Simulation summary

monoclinic HfO2, nearest-neighbor Sc(Hf)–Lu(Hf) pair, charge -1, spin 1/2, about C1 symmetry, nucleus: Sc with 7 O at 2.06 to 2.25 Å, part of the defect, 2.1 Å from the atom with the most spin
functional: HSE06 hybrid DFT
remark: not checked against measurements; this charge is never the stable one; the sign means little, as η is near 1
eQV_zz/h at the ⁴⁵Sc nucleus: -5.30 MHz
electric field gradient asymmetry parameter: 0.98

AuSn in P63/mmc, NiAs-type crystal, [-12-10] shear loading on (10-10), cell otherwise free to relax
functional: r2SCAN meta-GGA
stored elastic energy under 1.4% shear deformation: 0.2 meV/atom
stored elastic energy under 3.5% shear deformation: 1.5 meV/atom
stored elastic energy under 7% shear deformation: 5.3 meV/atom
stored elastic energy under 10.5% shear deformation: 11.5 meV/atom
stored elastic energy under 14% shear deformation: 20.4 meV/atom
stored elastic energy under 17.5% shear deformation: 31.9 meV/atom

HfZrO4 in Pc, Sc on Hf's site next to Ta on Hf's site, polar orthorhombic phase, Hf and Zr in alternate (001) planes, charge -1, spin 1/2, about C1 symmetry, nucleus: O with 2 Zr at 2.13 to 2.20 Å, 1 Sc at 2.15 Å and 1 Ta at 2.20 Å, 2.2 Å from the atom with the most spin
functional: PBEsol on HSE06 geometries
¹⁷O isotropic hyperfine coupling constant: 1.28 MHz
¹⁷O dipolar hyperfine coupling T (A∥ = a_iso + 2T): -3.21 MHz
eQV_zz/h at the ¹⁷O nucleus: 0.98 MHz
Voronoi spin population of the atom: 0.036 electrons

Au in Fm-3m, unsupported (111) film with a thickness of 1.19 nm, made, slab of 5 atomic layers, ordered O adlayer (6.8 atoms/nm²) on the top surface, 300 K, transport along [10-1]
functional: r2SCAN meta-GGA
remark: not checked against measurements; partly reconstructed from the ideal cut; the adsorbed layer is unstable against desorbing as molecules
conductance per unit width in the ballistic limit (Fermi energy shifted by -0.2 eV): 9.34 G₀/nm
conductance per unit width in the ballistic limit (Fermi energy shifted by -0.1 eV): 9.12 G₀/nm
conductance per unit width in the ballistic limit (Fermi energy shifted by +0.1 eV): 9.03 G₀/nm
conductance per unit width in the ballistic limit (Fermi energy shifted by +0.2 eV): 8.75 G₀/nm

gas-phase formation of Ta(CH3)3I2 and Al(CH3)2I from Ta(CH3)2I3 and Al(CH3)3 via ligand exchange
functional: ωB97M-V//ωB97X-D3(BJ)
remark: not checked against measurements
298 K reaction enthalpy: -23.7 kJ/mol
reaction free energy ΔG at 100 °C and 1 bar: -26.4 kJ/mol
reaction free energy ΔG at 200 °C and 1 bar: -27.4 kJ/mol
reaction free energy ΔG at 300 °C and 1 bar: -28.4 kJ/mol
reaction free energy ΔG at 400 °C and 1 bar: -29.5 kJ/mol

amorphous Ga-Zn oxide (Ga:Zn = 2:1), O atom (bonded to 1 Ga and 2 Zn; 3.58 Å from the defect) at interstitial H (charge +1; as a hydroxyl; nearest metals Ga at 2.4 Å, Zn at 2.4 Å, Ga at 2.6 Å, Ga at 3.1 Å and Ga at 3.3 Å)
functional: LAK on r2SCAN geometries
remark: such values missed their lab check; a learned potential made the glass
¹⁷O quadrupole coupling C_Q (eQV_zz/h): 4.97 MHz

α-cristobalite SiO2(101) with 4.9 single silanols per nm², band of the bend of OH bonded to Si (2 modes per cell) at the reacting site after the step O-MoCl4* + SiH4 → O-MoHCl3* + SiH3Cl (earlier: MoCl5 binds at O-H and loses Cl as HCl), 1.6 nm² cell
functional: r2SCAN+rVV10
remark: such values missed their lab check in r2SCAN+rVV10; noisy force constants; the product may have lower forms
ω_harm (lowest mode of the band): 854 cm⁻¹
position of the band's highest-lying mode in the harmonic approximation: 875 cm⁻¹

pristine ruthenium (0001) substrate, surface Ru atom (bonded to H and 9 Ru; level with the adsorbate-free surface's top heavy atom) beside intact adsorbed Mo(NtBu)2(NMe2)2, θ = 0.63 nm⁻²
functional: PBEsol ΔSCF on r2SCAN+rVV10 geometries
remark: its lab check passed, but had no case like this; partly dissociated, with a bond stretched by over 18%
Ru 3d5/2 core-level binding energy (CLBE, Fermi-level reference, aligned to one measured peak): 279.67 eV
ΔBE(Ru 3d5/2) vs. the substrate peak: -0.32 eV

gas-phase dissociation Pt(MeCp)HMe2⁺ (rearranged) → Pt(MeCp)HMe + CH3⁺
functional: ωB97M-V//ωB97X-D3(BJ)
remark: not checked against measurements
dissociation energy (T = 0 K): 4.99 eV

an O vacancy in amorphous Sn-Zn oxide (Sn:Zn = 1:2), mean over sites, Fermi level at the conduction band minimum, against ½O2
functional: DD-PBE0
remark: a learned potential made the glass; not checked against measurements
E_f (q = +2): 3.99 eV

RuSi in Pm-3m, Ta dissolved, chemical potentials bounded by the elemental phases or spontaneous vacancy formation, competing compounds not considered
functional: r2SCAN meta-GGA
remark: this method missed its lab check; this route is in doubt
activation energy for Ru-vacancy-mediated diffusion at equilibrium under Ru-rich conditions, referenced to the most stable site: 4.85 eV
Si-rich equilibrium activation enthalpy of diffusion via V_Ru, with its most stable site as the zero of energy: 4.11 eV

w-AlN, nearest-neighbor v(N)–Zn(Al) pair, M_tot = 1 μ_B at q = +1, M_tot = 0 μ_B at q = 0
functional: DD-r2SCAN
remark: such values missed their lab check
E_rel (q = +1, from the q = 0 geometry): 1.10 eV
Huang–Rhys factor for lattice relaxation after the charge-state change 0 → +1, evaluated in charge state +1: 34
effective mode energy in charge state +1, one-dimensional +1/0 configuration coordinate: 28 meV
E_rel (q = 0, from the q = +1 geometry): 1.22 eV
Huang–Rhys factor for lattice relaxation after the charge-state change +1 → 0, evaluated in charge state 0: 32
effective mode energy in charge state 0, one-dimensional +1/0 configuration coordinate: 34 meV

RhCl3 + Cl2 → RhCl5 (gas phase, oxidative addition)
functional: PW6B95-D3(BJ)//ωB97X-D3(BJ)
remark: the same calculation in ωB97M-V missed its lab check on transition metals' reaction enthalpies; a ground state's spin is unsure; the path may end in a higher isomer of the product
298 K reaction enthalpy: -37.7 kJ/mol

amorphous In-Ga oxide (In:Ga = 1:2), In atom (bonded to 5 O at 2.10 to 2.18 Å), defect-free, quenched sample 4
functional: LAK on r2SCAN geometries
remark: such values missed their lab check, which had only other elements; a learned potential made the glass
indium-115 quadrupolar coupling C_Q: 240 MHz

the reaction HCOOH* → COOH* + H* on Mo(110) precovered with 2.9 (CH3)3CN per nm², 1.75 nm² cell
functional: RPBE//rev-vdW-DF2
remark: not checked against measurements
reaction energy with each species adsorbed separately: -0.72 eV

amorphous SiO2 with a monoclinic HfO2(001) overlayer, Hf atom (bonded to 7 O at 2.06 to 2.25 Å; 2.7 Å from the defect's centre; 4.1 Å into the monoclinic HfO2 from the interface) at interstitial H (charge +1; 5.6 Å into the monoclinic HfO2 from the interface) in a stack
functional: r2SCAN ΔSCF on HSE06 geometries
remark: atoms' shifts narrowly missed their lab check; one small model of the interface; the frozen core made Hf's shifts 21% too large in test molecules
ΔBE of Hf 4f (reference: mean line inside monoclinic HfO2, defect absent): 0.43 eV

pristine (100) facet of Cu, ordered monolayer of the thiol C6HF5S (R-SH → RS* + ½ H2, R = pentafluorophenyl), molecules packed at 2.63 per nm², 1 to a cell
functional: rev-vdW-DF2
remark: this kind of calculation missed its lab check; without the metal adatoms that real thiolates bind; such tilts were far too large
cant angle of the chains from the surface normal: 4 degrees

Co replacing Ru at the coincidence interface of RuAl(110) with O-terminated α-quartz SiO2(0001), 1 solute per 1.26 nm², 10:6 surface unit cell match, twist angle 0°, SiO2 strain 1.1% and -1%
functional: DFT (PBEsol)
remark: the same calculation in r2SCAN missed its lab check; an idealized interface, with no sites tried inside the SiO2; the partner has distorted; the interface was relaxed in a higher electronic state; the conductor would break within itself first; the fracture surfaces are metastable; the bare oxygen-rich face may have a lower form
Rice-Wang strengthening energy per solute atom (positive = strengthening, negative = embrittling), solute remaining on the RuAl surface: 0.80 eV

gaseous As(NH2)(NHtBu)2, name: aminobis(tert-butylamino)arsine
functional: G0W0@ωB97X-D3(BJ)//ωB97X-D3(BJ)
BE of occupied level 19 (levels counted from the highest, degeneracies grouped): 19.2 eV

a 3-layer stack of α-In2Se3-type Ga2Se3 (fourfold side down) in AbBcA BaAcB AbBcA stacking, sites lettered from the bottom, anions in capitals
functional: r2SCAN+rVV10
remark: not checked against measurements; rough, as the gap is nearly or fully closed
mean on-site electrostatic potential of layer 2 with respect to that of layer 1 (layers labeled from the bottom): -744.3 mV
interlayer electron transfer from layer 1 up to layer 2: -13.46 ×10¹² cm⁻²
mean on-site electrostatic potential of layer 3 with respect to that of layer 2 (layers labeled from the bottom): -711.6 mV
interlayer electron transfer from layer 2 up to layer 3: -13.89 ×10¹² cm⁻²

CF4 on pristine hexagonal wurtzite ZnO(10-10), adsorbed as the whole molecule, 0.75 per square nanometre
functional: ωB97M-V//r2SCAN+rVV10
remark: not checked against measurements
adsorption energy, negative when adsorption is favourable: -0.31 eV

N dangling bond + H, backed by two Si, near the interface of Si3N4 on polar GaN faces, interface 1 between GaN (Ga face, (0001)) and amorphous Si3N4, 5.3 Å into the Si3N4
functional: r2SCAN meta-GGA
remark: one site in one model; a lower structure may be missing; not checked against measurements
E_pass (vs. H2 molecules, EF at GaN midgap, exothermic if negative): -2.02 eV

reaction Ir(acac)(CO)2* → Ir(CH3C(O)CC(CH3)O)(CO)2* + H* on Ir(211) precovered with 1.6 acac per nm², 1.82 nm² cell, acac: acetylacetonate
functional: harmonic transition-state theory on r2SCAN+rVV10//rev-vdW-DF2
remark: the same calculation in rev-vdW-DF2 missed its lab check on clean surfaces' barriers; the layer rearranges into a higher form than its reference, and a lower one may exist; the layer has a lower arrangement that the search missed; the search may have missed a lower arrangement of the layer; may be too fast, as any rise to the separated fragments isn't counted
lg(k_fwd/s⁻¹) at 200 °C: 10.4
lg(k_fwd/s⁻¹) at 300 °C: 11.0
lg(k_fwd/s⁻¹) at 400 °C: 11.4

reaction Ni(iPr-dad)2* → Ni(iPr-dad)* + iPr-dad* on Ni/Si-terminated NiSi(111) precovered with 3.9 CH3 per nm², 1.54 nm² cell, iPr-dad: 1,4-diisopropyl-1,4-diazabutadiene
functional: harmonic transition-state theory on RPBE//rev-vdW-DF2
remark: DFT didn't follow the whole path; may be too fast, as any rise to the separated fragments isn't counted; the reactant is unbound in this method, so this means little
lg(k_fwd/s⁻¹) at 200 °C: -18.9
lg(k_fwd/s⁻¹) at 300 °C: -13.5
lg(k_fwd/s⁻¹) at 400 °C: -9.7